α-cristobalite SiO2(101) with 4.9 single silanols per nm², surface O atom (bonded to 2 Si, and to Zr of the adsorbate; 1.3 Å below the adsorbate-free surface's top heavy atom) beside intact adsorbed ZrBr4, coverage 0.61 per nm²
functional: HSE06 ΔSCF on r2SCAN+rVV10 geometries
remark: its lab check passed, but had no case like this
O 1s XPS peak position on a binding-energy scale zeroed at the adsorbate-free surface's vacuum level and calibrated with one measured line: 538.83 eV
binding energy offset of the oxygen 1s photoemission peak from the substrate's own peak: 0.88 eV